Computed values

Sr4SbAs in #123 by AM05 → density of states within about 0.2 eV of the Fermi energy 0.774 states/eV per atom